rhombohedral NiTe (11-20) (space group R3m) (thickness t = 10.3 Å) was studied in r2SCAN, where its average nearest-neighbour interatomic distance equals 2.485 Å, its distance between the top and bottom atomic planes of the slab equals 9.006 Å and its smallest interatomic separation equals 2.452 Å.